{"compound": "reaction Ti(C6H6)* → Ti* + C6H6* on Al-terminated Al3Ti(110)", "method": "harmonic transition-state theory on optB88-vdW//rev-vdW-DF2", "remark": "the same calculation in rev-vdW-DF2 missed its lab check on barriers; the saddle has no imaginary mode on a rigid slab", "log10 of the forward rate constant in s⁻¹ (200 °C)": -9.4, "log10 of the forward rate constant in s⁻¹ (300 °C)": -5.4, "log10 of the forward rate constant in s⁻¹ (400 °C)": -2.5, "log10 of the backward rate constant in s⁻¹ (300 °C, per site at unit coverages)": 8.6}
{"compound": "H-free amorphous silicon oxycarbide with 9 at.% C (Si42C10O64 model)", "system": "reaction Si-O + NH3 → Si-NH2 + H-O of one molecule with one Si-O bond, at one 1.66 Å bond picked as typical, with the attacked Si bonded to 3 O and 1 C, and the leaving O to 2 Si at an angle of 129° to the bond, with the molecule beside it, before it reacts", "method": "r²SCAN+rVV10", "remark": "the glass is a bond-switching model; other bonds change too", "Bader charge of the attacked Si [e]": 3.15, "Bader charge of the leaving O [e]": -1.63, "Bader charge of the molecule's N [e]": -1.28, "Bader charge of the transferred H [e]": 0.44}
{"compound": "non-crystalline In2O3", "system": "O atom (bonded to 3 In; 2.82 Å from the defect) at an O vacancy (charge 0; the missing O was bonded to 3 In; nearest metals In at 1.5 Å, In at 2.0 Å, In at 2.3 Å, In at 3.4 Å and In at 3.6 Å)", "method": "LAK on r²SCAN geometries", "remark": "such values missed their lab check; a learned potential made the glass; it may ionize in a larger cell", "quadrupole coupling C_Q of ¹⁷O [MHz]": 4.07}
{"compound": "CH2NCHC adsorbed on the Co/Si termination of CoSi(100)", "method": "rev-vdW-DF2", "shortest bond from adsorbate C to surface Si [Å]": 1.84, "shortest bond from adsorbate C to surface Co [Å]": 2.21, "shortest bond from adsorbate N to surface Co [Å]": 1.93, "C-C bond length within the adsorbate [Å]": 1.44, "C-H bond length within the adsorbate [Å]": 1.10, "longest C-N bond length within the adsorbate [Å]": 1.44}
{"compound": "otherwise H-passivated Si(110) surface", "system": "reaction SiCl4(g) → SiCl3* + Cl* (dissociative adsorption) at two top atoms that surface each other across a trough (bare Si and bare Si), 1.25 nm² cell", "method": "transition-state theory on HSE06-D3(BJ)//r²SCAN+rVV10", "remark": "r2SCAN+rVV10 missed its lab check on barriers", "log10 of the rate of crossing the barrier in s⁻¹ (from the gas at 1 Torr, per free site, 400 °C)": 0.5, "log10 of the rate of crossing the barrier in s⁻¹ (from the gas at 1 Torr, per free site, 600 °C)": 0.9, "log10 of the rate of crossing the barrier in s⁻¹ (from the gas at 1 Torr, per free site, 800 °C)": 1.2, "log10 of the rate of crossing the barrier in s⁻¹ (from the gas at 1 Torr, per free site, 1000 °C)": 1.4, "log10 of the rate constant of crossing the barrier in s⁻¹ (from the adsorbed state, 400 °C)": 8.0, "log10 of the rate constant of crossing the barrier in s⁻¹ (from the adsorbed state, 600 °C)": 9.0}
{"compound": "tetragonal (P42/nmc) Hf0.5Zr0.5O2 with Sr on 3.12% of the cation sites and compensating vacancies on 1.56% of the O sites", "system": "clamped to the polar phase's (111) plane at +1% biaxial strain, in its own lowest orientation, one quasi-random Zr16Hf15SrO63 cell", "method": "r²SCAN+rVV10", "remark": "the tetragonal cell is distorted, and is tetragonal only on average", "mean Born effective charge of Sr [e]": 2.59, "mean Born effective charge of Hf [e]": 5.26, "mean Born effective charge of Zr [e]": 5.38, "mean Born effective charge of O [e]": -2.66}
{"compound": "gas-phase ion-pair formation e⁻ + GeH3(NMe2) → GeH2(NMe2)⁺ + H⁻ + e⁻", "method": "r²SCAN-D4//ωB97X-D3(BJ)", "remark": "not checked against measurements", "thermochemical threshold energy at 0 K [eV]": 9.06}
{"compound": "Ga-Zn-O in the amorphous phase (Ga:Zn at. ratio 1:1)", "system": "Zn atom (neighbours O at 1.84, 1.91 and 2.05 Å; nearest metal Zn at 2.87 Å; 2.02 Å from the defect) at an O vacancy (charge +1; the missing O was bonded to 2 Ga and 2 Zn; nearest metals Ga at 1.7 Å, Zn at 2.0 Å, Ga at 2.5 Å, Zn at 2.7 Å and Zn at 2.9 Å)", "method": "HSE06 on r²SCAN geometries", "remark": "not checked against measurements; a learned potential made the glass; the isotropic part lacks core polarization; this form is never the stable one in HSE06", "isotropic ⁶⁷Zn hyperfine coupling [MHz]": 63.7, "principal ⁶⁷Zn hyperfine value (smallest in size) [MHz]": 56.1, "principal ⁶⁷Zn hyperfine value (middle in size) [MHz]": 57.9, "principal ⁶⁷Zn hyperfine value (largest in size) [MHz]": 77.0}
{"compound": "amorphous SiO2 with 4.1 OH per nm²", "system": "band of the Si-O stretch of OH bonded to Si (mixed with the motion of the slab's own bonds; the higher in wavenumber of 2 such; 2 modes per cell) at the reacting site after the step O-H* + SiMe3(NMe2) → O-SiMe2(NMe2)* + CH4, 1.5 nm² cell", "method": "rev-vdW-DF2", "remark": "one small patch, and a learned potential made the glass; the product may have lower forms", "mean length of the stretching bonds [Å]": 1.617}
{"compound": "HfSi(210) surface reaction SiH2Cl* → SiHCl* + H* (Si-terminated slab, cell edges b < c < a)", "method": "harmonic transition-state theory on RPBE//rev-vdW-DF2", "log10 of the forward rate constant in s⁻¹ (200 °C)": 10.2, "log10 of the forward rate constant in s⁻¹ (300 °C)": 10.7, "log10 of the forward rate constant in s⁻¹ (400 °C)": 11.1, "log10 of the backward rate constant in s⁻¹ (300 °C, per site at unit coverages)": 11.0}
{"compound": "α-GeTe", "space_group": "R3m, No. 160", "system": "silver interstitial (Ag_i)", "method": "r²SCAN+rVV10 with HSE06 band edges", "remark": "a lower state may be missing; spin-orbit coupling matters here, and is left out; less sure for a partly filled d or f shell; this method missed its lab check", "transition level above valence band (+1/-1) [eV]": 0.52, "transition level below conduction band (+1/-1) [eV]": 0.20}
{"compound": "clean (-111) facet of m-HfO2", "system": "band of the symmetric C-H stretch of CH3 bonded to N (one mode per cell) at the reacting site after the step SiMe3(NMe2) → SiMe3* + NMe2*, 1.3 nm² cell", "method": "r²SCAN+rVV10", "remark": "such values missed their lab check in r2SCAN+rVV10; the product may have lower forms", "harmonic wavenumber [cm-1]": 2942, "anharmonic wavenumber (Morse estimate) [cm-1]": 2817, "harmonic wavenumber with D in place of H [cm-1]": 2121}
{"compound": "a Si dangling bond (backed by three O) near the interface of SiO2 on Si(110)", "system": "4.3 Å into the amorphous SiO2 from interface 2, total charge 0, reaction: Si• + H2 → Si-H + H", "method": "HISS", "remark": "one path at one site in one model; the reactants have a lower arrangement; the same calculation in HSE06 missed its lab check", "forward barrier [eV]": 0.24}
{"compound": "bare NiAl(110) following hydrogen adsorption, 26.0 × 10¹⁴ cm⁻² H added", "system": "0.92 nm² cell", "method": "RPBE//r²SCAN+rVV10", "remark": "a rebuilt layer, which a real surface needn't reach; r2SCAN+rVV10 missed its lab check on level shifts", "work function [eV]": 4.46, "change in work function from the unmodified surface [eV]": -0.16}
{"compound": "the gas-phase reaction SiH4 + H2O → SiH3(OH) + H2", "method": "ωB97M-V//PBE0-D3(BJ)", "remark": "not checked against measurements; the barrier from the reactants' complex may be much higher", "activation enthalpy at 298 K (one step, from separated reactants) [kJ/mol]": 153.6, "Gibbs energy of activation at 298 K and 1 bar (one step, from separated reactants) [kJ/mol]": 189, "Gibbs energy of activation at 500 K and 1 bar (one step, from separated reactants) [kJ/mol]": 213, "Gibbs energy of activation at 700 K and 1 bar (one step, from separated reactants) [kJ/mol]": 237}
{"compound": "a-InGaZnO4 (6.9 OH/nm²)", "system": "N atom (in C8H25N4Sn; bonded to 2 C and Sn; one of 2 alike) of reacted Sn(NMe2)4 (turned into C8H25N4Sn (with H from the slab, on Ga and O)), coverage 0.86 per nm²", "method": "r²SCAN on r²SCAN+rVV10 geometries", "remark": "one small patch, and a learned potential made the glass; the surface is metastable, as it has a lower form; other products may be lower", "Bader charge of N (ground state) [e]": -1.29, "Bader charge of N (with the core hole, counting its charge) [e]": -1.19, "adsorbate's gain of Bader electrons with the core hole (which overstates the charge transfer)": 0.15, "range of the initial-state N 1s shifts over the like atoms (highest less lowest) [eV]": 0.17}